| compound | symmetry | case | method | remark | result |
|---|---|---|---|---|---|
| copper (Cu) | Fm-3m, cubic | decohesion at a (111) layer of zinc atoms substituting for copper, 4.52 Zn per nm² or 1 per 4 primitive cells of the plane, neutral cell, cut between atomic planes 2.06 Å apart | r²SCAN | this method missed its lab check | segregation energy per Zn atom from the bulk to the relaxed fracture surface (negative for an embrittler) -0.28 eV; relative change in relaxed cleavage energy compared with the pristine crystal -6.4 % |
| elemental silicon (Si) | Fd-3m, cubic | decohesion at a (111) layer of zinc atoms substituting for silicon, 1.95 Zn per nm² or 1 per 4 primitive cells of the plane, neutral cell, cut between atomic planes 2.36 Å apart | r2SCAN+rVV10 on r2SCAN geometries | not checked against measurements; may depend on the slab's thickness; less certain, as the guest may lift the face's reconstruction | segregation energy per Zn atom from the bulk to the relaxed fracture surface (negative for an embrittler) -1.68 eV; relative change in relaxed cleavage energy compared with the pristine crystal -15.9 %; Griffith work of fracture after relaxation (both fracture surfaces together) 2.78 J m-2 |